First-principles data

Within PBEsol, Cd3ZnSe4 (space group No. 121) is found to have a C44 of 26.00 GPa, a Poisson's ratio (Voigt–Reuss–Hill average) of 0.353, an aggregate compressional wave velocity VP of 3.773 km s⁻¹, a transverse wave speed cT in a polycrystalline solid of 1.799 km s⁻¹ and a Debye temperature from elastic constants of 202.2 K.

Within TM, ScPtPdIn(110) (space group No. 216) (thickness t = 9.2 Å) is found to have a work function φ of 4.11 eV.

Within r2SCAN, the (11-20) surface of VW3CN3 (space group P3m1) (4.3 Å film) is found to have a mean NN distance of 2.039 angstrom, a distance between the top and bottom atomic planes of the slab of 2.687 angstrom and a minimum distance between any two atoms of 1.955 angstrom.

Within PBEsol, a slab cut parallel to the (110) plane of Hf5In3 (t_film ≈ 11 Å, surface ∥ parent {100}_cubic, outermost In → Ga) is found to have a work function φ of 3.87 eV.

Within MS-PBEl, a neutral Sr interstitial in SrCaMo2O8 (space group I-4m2) (36-atom cell, from the pure elements) (remark: doubtful: it includes the strain energy of another functional's geometry) is found to have an E_f of 1.03 eV.

Within PBEsol+U, the (010) surface of Cu2SiSe3 (space group Cc) (11.6 Å film) is found to have a CBM depth below vacuum of 4.88 eV.

A neutral Pd vacancy (site 3 of 5) in BaCaPd10 (space group Pmmm) (24-atom cell) was studied in r2SCAN, where its mean outward displacement of first-shell atoms from the defect site equals -0.041 angstrom and its largest atomic shift in the host crystal equals 0.114 angstrom.

Hf2Ge (space group I4/mcm) was studied in optB88-vdW (remark: doubtful: it includes the strain energy of another functional's geometry), where its formation enthalpy equals -0.64 eV atom⁻¹.

Ge_Si in PuRu2Si2 (space group No. 139) (substitution level 1/10) was studied in r2SCAN (remark: doubtful: it includes the strain energy of another functional's geometry), where its ΔE_sub equals 0.57 eV.

The (110) surface of Ba5AuAg4 (space group P4/mmm) (5.6 Å film) was studied in r2SCAN (remark: doubtful), where its mean density of states in a window of roughly ±0.2 eV centred on EF equals 0.843 states/eV per atom.

Within PBEsol, a (001) film of HfTaSi (about 7 Å thick (on the ordered crystal's own axes), with Ti for the outermost Hf) is found to have a work function φ of 3.88 eV.

Within TASK, BaLaSi2 (space group No. 63) is found to have a mean density of states in a window of roughly ±0.2 eV centred on EF of 0.589 states/eV per atom.

Ge_Sn in Mg3RuPd2Sn3 (space group No. 189) (substitution level 1/9) was studied in r2SCAN+rVV10 (remark: doubtful: it includes the strain energy of another functional's geometry), where its ΔE_sub equals 0.08 eV.

V_As^{0} in Al2PAs (space group No. 115) (32-atom supercell) was studied in WC, where its calculated widest DOS gap near the Fermi level EF equals 0.474 eV and its calculated E_gap (HOMO-LUMO) equals 0.000 eV.

Within PBEsol, a slab cut parallel to the (100) plane of K2CaBr4 (roughly 12 angstroms thick, using the ordered phase's crystallographic axes, outermost bromine atoms replaced by chlorine) is found to have a mean NN distance of 2.929 angstrom, a vertical height h between the lowest and highest atoms of 9.574 angstrom and a dNN between a substituted site and the rest of the film of 2.730 angstrom.

Within HSE06, In3AlSb4 (space group No. 38) is found to have a calculated band gap Eg of 0.57 eV.